Computed values

* TiGeO$_{4}$ (space group I4$_{1}$/amd, no. 141): PBEsol average volume per atom 10.5 A^3/atom